First-principles data

| Formula | Symmetry | Functional | Remark | Result |
|---|---|---|---|---|
| VMnFeMg intermetallic | F-43m | r²SCAN | doubtful | lattice parameter a 6.198 Å; crystal density 5.190 g cm⁻³; average nearest-neighbour interatomic distance 2.684 Å |
| strontium lanthanum silver selenide SrLaAgSe3 | C2/m | r²SCAN | - | E_form -1.8 eV/atom |